Within rev-vdW-DF2, the ML GaSe/ML In2Te3 vdW heterostructure (In2Te3 in the polar α-In2Se3 phase) (2×2 overlayer on a (√3×√3)R30° polar substrate strained to fit, octahedral side up, substrate P↓ (away from GaSe)) (remark: not checked against measurements) is found to have an electrostatic potential step (vacuum above minus below) of -0.735 V.
In on the Ge site (InGe) in ordered GeSe0.75S0.25 (P-1) (ordered alloy, host site 2i (neighbors: 1 × S, 2 × Se, ⟨d⟩ = 2.53 Å)) was studied in HSE06 (remark: not checked against measurements), where its highest stable charge equals 1 e and its lowest stable charge equals -1 e.
Within GGA-PBEsol, H diffusion along the coherent interface of Rh(111) with Ru(0001) (1:1 coincidence cell, rotation angle 0°, Ru strained by -0.6% and -0.6%) (remark: the same calculation in r2SCAN missed its lab check; an idealized interface) is found to have a migration barrier of the interstitial H (along [-101]) of 0.46 eV and a migration barrier of the interstitial H (along [1-21]) of 0.46 eV.
Within r²SCAN, WC (P-6m2) (WC-type, equibiaxial tensile strain in the (0001) plane, relaxed along the plane normal) is found to have a strain normal to the plane (at 0.8% biaxial strain) of -0.3 %, a strain normal to the plane (at 2% biaxial strain) of -0.7 %, a strain normal to the plane (at 4% biaxial strain) of -1.3 %, a strain normal to the plane (at 6% biaxial strain) of -1.8 %, a strain normal to the plane (at 8% biaxial strain) of -2.3 % and a strain normal to the plane (at 10% biaxial strain) of -2.8 %.
Within LC-ωPBE-D3(BJ)/SMD//B3LYP-D4, the aqueous-phase reaction of H2O with SiH2(SiH3)-SiH3 (Si cluster model) that breaks the Si-Si bond (in neat water with 2 additional explicit waters, direct route without adduct formation) (remark: this method missed its lab check; the change with temperature is unreliable) is found to have a log10 of the Eyring rate per bond in s⁻¹ (80 °C, in pure water) of -12.7 and a log10 of the Eyring rate per bond in s⁻¹ (160 °C, in pure water) of -9.5.
Within RPBE//r2SCAN+rVV10, the reaction 1/2 O2(g) → O(surface) on diamond(100)-(2×1), with one H on each dimer atom, after adsorbing 15.8 O per nm² (1.01 nm² slab cell) (remark: r2SCAN+rVV10 missed its lab check on metals) is found to have a mean reaction energy (from zero up to this coverage) of -1.19 eV and a mean reaction energy (from 7.9 per nm² up to this coverage) of -0.97 eV.
gaseous Rh(NMe2)3 (name: tris(dimethylamido)rhodium) was studied in G0W0@ωB97X-D3(BJ)//ωB97X-D3(BJ) (remark: not checked against measurements), where its binding energy of occupied level 13 (counted from the highest, with levels of like energy grouped) equals 19.7 eV, its binding energy of occupied level 14 (counted from the highest, with levels of like energy grouped) equals 22.5 eV and its binding energy of occupied level 15 (counted from the highest, with levels of like energy grouped) equals 26.9 eV.
Within r2SCAN + transition-state theory, interstitial H in a non-crystalline In-Ga-Sn mixed oxide (In:Ga:Sn = 4:1:1 by moles of metal) (average over samples) (remark: a learned potential made the glass; the activation energy is too high, to judge by measurements on In-Ga-Zn oxides) is found to have a log10 of the defect's diffusivity in cm²/s (at 100 °C, Fermi level at the conduction band minimum, with trapping at charge -1) of -19.0, a log10 of the defect's diffusivity in cm²/s (at 200 °C, Fermi level at the conduction band minimum, with trapping at charge -1) of -15.4, a log10 of the defect's diffusivity in cm²/s (at 300 °C, Fermi level at the conduction band minimum, with trapping at charge -1) of -13.0 and a log10 of the defect's diffusivity in cm²/s (at 400 °C, Fermi level at the conduction band minimum, with trapping at charge -1) of -11.3.